Simulation summary

Rb₂U₃ZrO₁₂ (space group No. 166) by r²SCAN -> hole mass (in the ab plane) 8.4 m_e, hole mass (along c) 1.1 m_e